Computed values

GaB3N4 (No. 215)
functional: PET-OMAD-S (machine-learned potential)
G_VRH: 227.8 GPa
E_VRH: 548.1 GPa
ω_max(Γ) of the simulation cell: 1031 1/cm
mixing enthalpy with respect to F-43m BN and F-43m GaN: 326.3 meV/atom
ν_VRH: 0.203
HV (empirical estimate): 34.40 GPa

CdHgZn2Se4 (No. 111)
functional: PBEsol
G_VRH: 20.44 GPa
E_VRH: 54.87 GPa
elastic stiffness coefficient c11: 73.15 GPa
elastic stiffness coefficient c12: 48.93 GPa
elastic stiffness coefficient c13: 50.12 GPa

Mg3PBr3 (No. 6)
functional: PBEsol
G_VRH: 7.68 GPa
E_VRH: 20.01 GPa
ν_VRH: 0.302
vL (polycrystal): 3.130 km/s
shear sound speed (polycrystalline): 1.666 km/s

Na3Ba3P2Sb (No. 189)
functional: PET-OMat-S (machine-learned potential)
G_VRH: 20.96 GPa
E_VRH: 51.09 GPa
elastic stiffness coefficient c11: 51.87 GPa
elastic stiffness coefficient c12: 14.62 GPa
elastic stiffness coefficient c13: 19.00 GPa
elastic stiffness coefficient c33: 66.45 GPa